rev-vdW-DF2 predicts that GePtS₂Se₂ in Imm2 has a ΔEf of -0.38 eV per atom.

r²SCAN predicts that ZnNi₂Sb in Fm3̄m has a ΔEf of -0.08 eV per atom.